First-principles data

At the r2SCAN+rVV10 level, Cs3RuO4 (Imm2) shows an E_f of -1.45 eV per atom.

According to r²SCAN, KSrTaO4 (Cmcm) has an E_f of -2.97 eV per atom.

At the r²SCAN level, KCrAs2S7 (C2) shows a calculated smallest direct band-gap energy E_g,dir of 1.80 eV.

At the PBE level, Al2Zr2O5S2 (I4/mmm) shows a calculated smallest direct band-gap energy E_g,dir of 2.08 eV.

At the r2SCAN+D4 level, P2S8 (C2/c) shows an E_f of -0.07 eV per atom.

At the r2SCAN with independent particles and HSE06's gap, where absorption reaches 1 per μm level, La2ZnPtO6 (P21/c) (gap: HSE06, wavelength: 589, thickness: 500) shows an absorption onset (α = 1 μm⁻¹) of 3.81 eV.

According to r2SCAN+rVV10, AgNiCl3 (R-3c) has a magnetic moment of 0.00 μB/atom.

According to r2SCAN+rVV10, PbAu2SeS (P41) has a magnetic moment of 0.00 μB/atom.